Computed values

* neutral Ar atom interacting with a neutral Ni atom in vacuum, lowest state found, referenced to the free atoms: scalar-relativistic LDA (remark: not checked against measurements) two-body interaction energy at 1.1 Å separation 37.54 eV, two-body interaction energy at 1.2 Å separation 23.09 eV, two-body interaction energy at 1.3 Å separation 13.73 eV, two-body interaction energy at 1.4 Å separation 7.770 eV, two-body interaction energy at 1.5 Å separation 4.077 eV, two-body interaction energy at 1.6 Å separation 1.875 eV
* neutral Ar atom interacting with a neutral Hg atom in vacuum, lowest state found, referenced to the free atoms: scalar-relativistic PBE0 (remark: not checked against measurements) two-body interaction energy at 1.3 Å separation 49.72 eV, two-body interaction energy at 1.4 Å separation 34.30 eV, two-body interaction energy at 1.5 Å separation 23.88 eV, two-body interaction energy at 1.6 Å separation 16.78 eV, two-body interaction energy at 1.8 Å separation 8.537 eV, two-body interaction energy at 2 Å separation 4.499 eV